When an O atom (bonded to 3 Ga and 1 Zn at 1.92 to 2.10 Å) in amorphous Ga-Zn oxide (Ga:Zn = 1:1) (defect-free, quenched sample 3) is calculated with LAK on r2SCAN geometries (remark: such values missed their lab check; a learned potential made the glass), the C_Q(¹⁷O) is -2.95 MHz.
We ran HSE06 on r2SCAN geometries on an O atom (bonded to 3 In and 1 Ga; 2.93 Å from the defect) at interstitial H (charge +1; as a hydroxyl; nearest metals In at 2.5 Å, In at 2.5 Å, In at 2.8 Å, In at 3.0 Å and In at 3.1 Å) in indium gallium oxide (amorphous, 2 In per 1 Ga) (remark: such values missed their lab check; a learned potential made the glass) and found that its C_Q(¹⁷O) is 2.08 MHz.